First-principles data

| crystal | space group | system | method | remark | result |
|---|---|---|---|---|---|
| V_O containing one H in amorphous In_1Ga_1Zn_4O_x | - | - | HSE06 | a learned potential made the glass; not checked against measurements; leaves out levels buried in the valence band; some of its traps are shallow in r2SCAN, and may ionise in a larger cell | standard deviation over sites of the filled Kohn-Sham defect level (charge -1) 0.42 eV |
| a-InGaZnO (In:Ga:Zn = 3:1:2) with one O atom replaced by F | - | at an O site originally bonded to Zn at 1.94 Å, Ga at 1.95 Å, Zn at 2.06 Å, In at 2.24 Å, Fermi level at the conduction band minimum, against ½F2 and ½O2 | DD-PBE0 | a learned potential made the glass; not checked against measurements; one site in one model; may include the glass's own relaxation; includes a lasting rearrangement of the glass | formation energy (charge -1) 1.96 eV |
| gas-phase ion-pair dissociation e⁻ + PtBr₃ → PtBr₂⁺ + Br⁻ + e⁻ | - | - | CCSD(T)//ωB97X-D3(BJ) | not checked against measurements; a ground state's spin is unsure | thermochemical threshold energy at 0 K 8.31 eV |
| cleavage of oxygen from surface-bound CH₃CH(CH₃)O, with CH₃CHCH₃ and O both staying adsorbed, on Al₃Ti(110) terminated by aluminum | - | - | rev-vdW-DF2 | not checked against measurements | reaction energy (each species adsorbed separately) -0.67 eV |
| Rh | No. 225 | isolated 1.76 nm thick (111) slab, slab of 8 atomic layers, ordered O adlayer (8 atoms/nm²) on the top surface, 300 K, transport along [101̄] | RPBE on rescaled r2SCAN geometries | not checked against measurements; functionals differ widely on its moments | ballistic conductance per width (Fermi level shifted by -0.2 eV) 36.8 G₀/nm; ballistic conductance per width (Fermi level shifted by -0.1 eV) 35.3 G₀/nm; ballistic conductance per width (Fermi level shifted by +0.1 eV) 33.0 G₀/nm; ballistic conductance per width (Fermi level shifted by +0.2 eV) 32.0 G₀/nm |
| CH₂CHC adsorbate on the Co/Si-terminated CoSi(100) facet | - | - | r2SCAN+rVV10//rev-vdW-DF2 | the same calculation in rev-vdW-DF2 missed its lab check; the slab's lower magnetic state isn't used | formation energy (against CH4(g) and H2(g)) 3.50 eV |
| amorphous Al₂O₃ surface bearing 7.2 OH groups per nm² | - | reaction C2H5O* + H2 → EtOH + H* at a full inhibitor layer of ethanol (bound by EtOH + OH* → C2H5O* + H2O; 5.4 per nm²), cell footprint 1.11 nm², gas pressure set to 10 Pa | transition-state theory on HSE06-D3(BJ)//r2SCAN+rVV10 | r2SCAN+rVV10 missed its lab check on layers' densities and losses; one patch of a glass that a learned potential made; the loss may only thin the layer; the reference surface relaxed to a lower form; the slab has a lower form | log10 of the net rate per site in s⁻¹, ignoring competing reactions (150 °C) -15.8; log10 of the net rate per site in s⁻¹, ignoring competing reactions (250 °C) -11.9; log10 of the net rate per site in s⁻¹, ignoring competing reactions (350 °C) -9.5; log10 of the net rate per site in s⁻¹, ignoring competing reactions (450 °C) -7.9 |
| O vacancy in amorphous In–Ga–Zn–O with a cation ratio In:Ga:Zn of 3:1:1 | - | site-averaged | HSE06 (relaxed in HSE06) | a learned potential made the glass; not checked against measurements; the RPA puts such levels lower in energy; leaves out sites that trap nothing, so probably too deep for the whole film; some of its traps are shallow in r2SCAN, and may ionise in a larger cell | transition level below conduction band (+2/0) -0.28 eV; transition level below conduction band (+2/0, after any downhill hop at each charge) -0.46 eV; transition level below conduction band (+2/0, with both charges kept at one site) -0.20 eV |
| Si-I | - | complex formed by a substitutional zinc atom and a substitutional carbon atom (Zn_Si–C_Si), charge -2, atom: C with 3 Si at 1.93 Å and 1 Zn at 2.17 Å, part of the defect | PBEsol ΔSCF on r2SCAN geometries | such values missed their lab check; one k-point can split like atoms by about 0.3 eV | core-level C 1s binding-energy shift (relative to C on Si's site at charge 0) -1.38 eV |
| amorphous SiO₂ surface bearing 4.1 OH groups per nm² | - | reaction O-[C3H9Si]* + MoOCl4 → O-MoCl4(O[C3H9Si])* at a full inhibitor layer of (dimethylamino)trimethylsilane (bound by SiMe3(NMe2) + H* → SiC3H9* + C2H7N; 2.8 per nm²), supercell area of 1.45 nm² | HSE06-D3(BJ)//r2SCAN+rVV10 | not checked against measurements; one patch of a glass that a learned potential made; the slab has a lower form | transition-state energy (relative to the separated reactants) 1.55 eV; activation barrier (from the adsorbed state) 2.19 eV; reaction energy (from the separated reactants to the adsorbed products) 0.08 eV |
| the reaction Ta(CH3O)(NH)* → Ta(NH)* + CH3O* on N-terminated ε-TaN(10-11) | - | - | rev-vdW-DF2 | - | Ta-O distance in the transition state (breaking bond) 2.84 Å; magnitude of the transition state's imaginary frequency (rigid slab) 121 cm-1; net Bader charge on the adsorbate in the transition state -0.78 e; zero-point correction to the forward barrier -0.04 eV |
| indium and tantalum co-doped tetragonal-phase Hf₀.₅Zr₀.₅O₂ (P42/nmc), at 3.12% and 3.12% of cation sites, respectively | - | σ = 0, single SQS configuration, Hf₁₅Zr₁₅InTaO₆₄ | PBEsol | the same calculation in r2SCAN+rVV10 missed its lab check; the cell is held, and may deform if free | mean static permittivity (at fixed strain) 80.2; lowest principal static permittivity (at fixed strain) 18.9; middle principal static permittivity (at fixed strain) 105.1; highest principal static permittivity (at fixed strain) 116.6 |
| lone hafnium atom on a free-standing one-layer 1H-MoS₂ membrane with one vacant S column (two S atoms missing) | - | - | rev-vdW-DF2 on r2SCAN+rVV10 geometries | not checked against measurements | barrier to pass through the sheet from where it lands 3.93 eV |
| Ag_2/ZrN(100) (clean surface) | - | best structure from the search, no reaction with the substrate | RPBE | the same calculation in r2SCAN+rVV10 missed its lab check | binding energy per atom against isolated adatoms (positive if bound) -0.02 eV; energy to detach one atom as an isolated adatom -0.04 eV; energy per atom relative to the bulk metal 0.57 eV; binding energy per atom against free atoms (positive if bound) 1.45 eV |
| lanthanum and tantalum co-doped tetragonal-phase ZrO₂ (P42/nmc), at 6.25% and 6.25% of cation sites, respectively | - | εxx = εyy = -2% referred to the polar phase's (001) plane, this phase's own lowest-energy orientation, one SQS realization, Zr₂₈La₂Ta₂O₆₄ | r2SCAN+rVV10 | this method missed its lab check | mean static permittivity (at fixed strain) 46.1; static permittivity normal to the film (at fixed strain, with its fourfold axis along the film's normal) 22.8; lowest principal static permittivity (at fixed strain) 22.5; middle principal static permittivity (at fixed strain) 53.6; highest principal static permittivity (at fixed strain) 62.2 |
| clean (001) surface of silicon with 2×1 periodicity | - | reaction H2O(g) → OH* + H* (dissociative adsorption) at the two atoms of one dimer (bare Ge and bare Ge), surface supercell of 2.36 nm² | transition-state theory on HSE06-D3(BJ)//r2SCAN+rVV10 | r2SCAN+rVV10 missed its lab check on barriers; the adsorbed state is at another site | log10 of the rate constant of crossing the barrier in s⁻¹ (from the adsorbed state, 400 °C) 4.5; log10 of the rate constant of crossing the barrier in s⁻¹ (from the adsorbed state, 600 °C) 6.4; log10 of the rate constant of crossing the barrier in s⁻¹ (from the adsorbed state, 800 °C) 7.5; log10 of the rate constant of crossing the barrier in s⁻¹ (from the adsorbed state, 1000 °C) 8.4 |
| O adsorbed on clean Ge(100)-p(2×2) with tilted dimers, 6.3 atoms/nm² | - | reaction O(g) → O(surface), cell area 1.28 nm² | rev-vdW-DF2//r2SCAN+rVV10 | r2SCAN+rVV10 missed its lab check on metals; a rebuilt layer, which a real surface needn't reach | mean reaction energy (from zero up to this coverage) -5.74 eV |
| P21/c Hf₀.₅Zr₀.₅O₂ co-doped with 6.25% Al and 6.25% Gd on the cation sublattice, charge-compensated by vacancies on 3.12% of O sites | - | σ = 0, single SQS configuration, Hf₁₄Zr₁₄Al₂Gd₂O₆₂ | LDA | not checked against measurements; a more distorted form of the stress-free monoclinic phase is lower | mean optical permittivity 4.95 |
| the gas-phase dissociative electron attachment e⁻ + AlH(OtBu) → Al(OtBu) + H⁻ | - | - | B2GP-PLYP-D3(BJ)//ωB97X-D3(BJ) | not checked against measurements | thermochemical threshold energy at 0 K 0.89 eV |
| N-doped amorphous Ga-Zn-O (one N_O, Ga:Zn = 1:5) | - | O site with original O–Zn bond lengths of 1.85, 1.94, 2.02 and 2.44 Å, EF at the CBM, referenced to ½N₂ and ½O₂ | HISS | a learned potential made the glass; not checked against measurements, and a related check on crystals missed; one site in one model; includes a lasting rearrangement of the glass | formation energy (charge -1) 3.18 eV |
| F-atom loss on electron ionization of gaseous MnO₂F (products: MnO₂⁺ + F + 2 e⁻) | - | - | CCSD(T)//ωB97X-D3(BJ) | not checked against measurements; some of this molecule's thresholds have a large triples correction; a ground state's spin is unsure; spin-contaminated | thermochemical threshold energy at 0 K 14.62 eV |
| missing O atom with N added, near the boundary of amorphous Al₂O₃ on amorphous InGaZnO₄ | - | z = 5.1 Å into amorphous Al₂O₃, with z = 0 at interface 1 | r²SCAN | one site in one model; shallow levels aren't counted | stable charge with the Fermi level at the VBM of amorphous InGaZnO4 1 e; stable charge with the Fermi level at the CBM of amorphous InGaZnO4 -1 e |
| Ru(0001) surface with a 1/4 ML p(2×2) oxygen adlayer in hcp hollow sites | - | surface Ru atom (bonded to 9 Ru, and to O of the adsorbate; 1.2 Å below the adsorbate-free surface's top heavy atom) beside reacted N2O (split into N2 (on Ru) and O (on Ru)), 0.99 nm⁻² coverage | r2SCAN ΔSCF on r2SCAN+rVV10 geometries | other products may be lower | core-level Ru 3d5/2 binding energy (from the Fermi level, calibrated to one measured line) 279.88 eV; core-level Ru 3d5/2 binding-energy shift (relative to the substrate's own line) -0.12 eV; initial-state part of the Ru 3d5/2 shift (relative to the substrate's own line) -0.01 eV; final-state (screening) part of the Ru 3d5/2 shift (relative to the substrate's own line) -0.11 eV |
| pristine TiN(100) | - | reaction SiMe3(OMe) → SiMe3* + OMe* (SiMe3(OMe) = methoxytrimethylsilane), supercell area of 1.16 nm² | r2SCAN+rVV10 | not checked against measurements; the path is probably at a poor site | reaction energy (from the separated reactants to the adsorbed products) -0.79 eV |
| a-InGaZnO (In:Ga:Zn = 2:1:1) with one O atom replaced by Cl | - | site-averaged, Fermi level at the conduction band minimum (n-type limit), ½Cl₂ and ½O₂ references | HSE06 (relaxed in HSE06) | a learned potential made the glass; not checked against measurements; some of its traps are shallow in r2SCAN, and may ionise in a larger cell | formation energy (charge -1) 2.89 eV |
| ZrO₂, polar orthorhombic phase (Pca21) | - | (111) film, +2% biaxial strain, homogeneous switching via the tetragonal phase | LDA | not checked against measurements | switching barrier 28.4 meV per formula unit; spontaneous polarization (half the charge switched along c) 51.2 μC/cm² |
| isolated slab with 6 metal-atom layers built from bulk P21/c ZrO₂ in the (1̄11) orientation | - | bare, defects per 44 Å²: 2 Gd on Zr and 1 V_O, dopant position: middle layers | r2SCAN on r2SCAN+rVV10 geometries | not checked against measurements | solution energy (taking up bixbyite Gd2O3 and giving off monoclinic ZrO2) 0.696 eV per Gd; magnitude of the change on doping in the vacuum-level step 0.45 eV |
| SiH₂F/Ir(211) | - | - | optB88-vdW//rev-vdW-DF2 | the same calculation in rev-vdW-DF2 missed its lab check; a pose with a barely broken bond is lower; some starts fell apart, so it may be short-lived | formation energy (against HF(g), SiH4(g) and H2(g)) -2.57 eV |
| amorphous HfO₂ surface bearing 6.7 OH groups per nm² | - | reaction MoO2Cl2 → MoO2Cl* + Cl* at a full inhibitor layer of trimethoxy(propyl)silane (bound by Si(nPr)(OMe)3 + H* → SiC5H13O2* + CH4O; 2.5 per nm²), less one molecule per cell,, cell footprint 1.19 nm², gas pressure set to 10 Pa | transition-state theory on ωB97M-V//r2SCAN+rVV10 | not checked against measurements; from a constrained structure, not a true saddle; one patch of a glass that a learned potential made; with estimated vibrations | log10 of the rate constant of the reaction from the adsorbed state in s⁻¹ (400 °C) 10.2 |
| the aqueous equilibrium [Mg(H2O)6]²⁺ + C3H2O4²⁻ ⇌ [Mg(C3H2O4)(H2O)4] + 2 H2O | - | ligand, in any protonation state: malonate | ωB97M-V/C-PCM//B3LYP-D4 with no outer waters | the same calculation in ωB97M-V/SMD missed its lab check | log10 of the binding constant at 25 °C 17.7 |
| Σ59 (553)[1-10] symmetric tilt grain boundary in CsCl-type IrAl | - | - | RPBE | not checked against measurements | grain boundary energy 1.213 J/m² |
| a-InGaZnO (In:Ga:Zn = 5:1:6) | - | Ga atom (bonded to 4 O; 2.85 Å from the defect) at interstitial H (charge -1; as a hydroxyl; nearest metals In at 2.6 Å, In at 2.7 Å, In at 2.7 Å, Zn at 2.8 Å and Ga at 2.9 Å) | LAK on r2SCAN geometries | such values missed their lab check; a learned potential made the glass; metals trap two of the electrons, and in HSE06 such forms are almost never as stable as charge +1; includes a lasting rearrangement of the glass | quadrupole coupling C_Q of ⁷¹Ga 22.5 MHz |